Simulation summary

formula; space group; case; method; remark; result
zinc(II) oxide (ZnO); -; (N(O) + F(O)) complex, most favourable atomic arrangement for each defect charge; HSE06; "its two charges lie on unlike sites or axes; not checked against measurements"; "thermodynamic transition level ε(+1/0) relative to the valence band maximum at a hydrostatic volumetric strain of -1.5% 0.971 eV; thermodynamic transition level ε(+1/0) relative to the valence band maximum at a hydrostatic volumetric strain of +1.5% 1.007 eV; thermodynamic transition level ε(+1/0) relative to the valence band maximum under -2% biaxial strain in the (001) plane 0.989 eV; thermodynamic transition level ε(+1/0) relative to the valence band maximum under +2% biaxial strain in the (001) plane 1.003 eV; thermodynamic transition level (+1/0) relative to the valence band maximum, uniaxial stress along [100] giving -1% strain, energetically preferred orientation 0.999 eV; thermodynamic transition level (+1/0) relative to the valence band maximum, uniaxial stress along [100] giving +1% strain, energetically preferred orientation 0.991 eV"
α-aluminum oxide; -; F(O), most favourable atomic arrangement for each defect charge; HSE06; not checked against measurements; "thermodynamic transition level ε(+1/-1) relative to the valence band maximum at a hydrostatic volumetric strain of -1.5% 7.613 eV; thermodynamic transition level ε(+1/-1) relative to the valence band maximum at a hydrostatic volumetric strain of +1.5% 7.472 eV; thermodynamic transition level ε(+1/-1) relative to the valence band maximum under -2% biaxial strain in the (001) plane 7.669 eV; thermodynamic transition level ε(+1/-1) relative to the valence band maximum under +2% biaxial strain in the (001) plane 7.168 eV; thermodynamic transition level (+1/-1) relative to the valence band maximum, uniaxial stress along [100] giving -1% strain, energetically preferred orientation 7.548 eV; thermodynamic transition level (+1/-1) relative to the valence band maximum, uniaxial stress along [100] giving +1% strain, energetically preferred orientation 7.457 eV"
gallium(III) nitride (GaN); -; Pt(i), most favourable atomic arrangement for each defect charge; HSE06; not checked against measurements; "thermodynamic transition level ε(+1/0) relative to the valence band maximum at a hydrostatic volumetric strain of -1.5% 1.191 eV; thermodynamic transition level ε(+1/0) relative to the valence band maximum at a hydrostatic volumetric strain of +1.5% 1.184 eV; thermodynamic transition level ε(+1/0) relative to the valence band maximum under -2% biaxial strain in the (001) plane 1.228 eV; thermodynamic transition level ε(+1/0) relative to the valence band maximum under +2% biaxial strain in the (001) plane 1.037 eV; thermodynamic transition level (+1/0) relative to the valence band maximum, uniaxial stress along [100] giving -1% strain, energetically preferred orientation 1.129 eV; thermodynamic transition level (+1/0) relative to the valence band maximum, uniaxial stress along [100] giving +1% strain, energetically preferred orientation 1.140 eV"
wurtzite AlN; P63mc; O on N's site next to Y on Al's site, in its lowest form at each charge; HSE06; not checked against measurements; "thermodynamic transition level ε(+1/-1) relative to the valence band maximum at a hydrostatic volumetric strain of -1.5% 5.077 eV; thermodynamic transition level ε(+1/-1) relative to the valence band maximum at a hydrostatic volumetric strain of +1.5% 4.940 eV; thermodynamic transition level ε(+1/-1) relative to the valence band maximum under -2% biaxial strain in the (001) plane 5.240 eV; thermodynamic transition level ε(+1/-1) relative to the valence band maximum under +2% biaxial strain in the (001) plane 4.769 eV; thermodynamic transition level (+1/-1) relative to the valence band maximum, uniaxial stress along [100] giving -1% strain, energetically preferred orientation 5.066 eV; thermodynamic transition level (+1/-1) relative to the valence band maximum, uniaxial stress along [100] giving +1% strain, energetically preferred orientation 4.966 eV"